| compound | space group | case | method | strain energy per atom [meV/atom] | uniaxial stress (+ tensile, − compressive) [GPa] |
|---|---|---|---|---|---|
| Sb2Se2Te | R-3m | under uniaxial strain of -1% in the [0001] direction | r²SCAN+D3(BJ) | 0.277 | -0.311 |